According to PET-OMAD-S (machine-learned potential), AgTaSeS2 (space group Cmcm) has a maximum zone-centre vibrational frequency of the computational cell of 365.5 cm^-1 and a mixing enthalpy with respect to Cmcm AgTaS₃ and Cmcm AgTaSe₃ of 21.50 meV/atom.

At the SevenNet-l3i5 (machine-learned potential) level, ScAg3P2O8 (space group C2/m) shows a maximum zone-centre vibrational frequency of the computational cell of 1058 cm^-1.

According to PET-OMat-S+D3(BJ) (machine-learned potential), Ag4Cu2AsPSe8 (space group C2) has a maximum zone-centre vibrational frequency of the computational cell of 354.4 cm^-1 and a mixing enthalpy with respect to I4̄ Ag₂CuPSe₄ and I4̄ Ag₂CuAsSe₄ of 2.237 meV/atom.

At the GGA-PBEsol level, Fe2Co3Si3 (space group Amm2) shows a maximum zone-centre vibrational frequency of the computational cell of 462.5 cm^-1.

At the GGA-PBEsol level, Zn₈Mg₁₂SrBa (space group P6̄m2, #187) shows a maximum zone-centre vibrational frequency of the computational cell of 266.8 cm^-1 and a mixing enthalpy with respect to P6̄m2 BaMg₆Zn₄ and P6̄m2 SrMg₆Zn₄ of -0.426 meV/atom.

According to SevenNet-0 (machine-learned potential), AgCu₃Sc₄O₈ (space group Imm2, #44) has a maximum zone-centre vibrational frequency of the computational cell of 679.5 cm^-1 and a mixing enthalpy with respect to P63/mmc ScCuO₂ and P63/mmc ScAgO₂ of 7.601 meV/atom.

At the PET-OMat-S (machine-learned potential) level, V₂Mg₂SrO₈ (space group R3m, #160) shows a maximum zone-centre vibrational frequency of the computational cell of 1047 cm^-1.

At the MACE-MPA-0 (machine-learned potential) level, Ag₃CuBa₂O₄ (space group C2/m, #12) shows a maximum zone-centre vibrational frequency of the computational cell of 559.3 cm^-1 and a mixing enthalpy with respect to I41/amd BaCu₂O₂ and I41/amd BaAg₂O₂ of -2.637 meV/atom.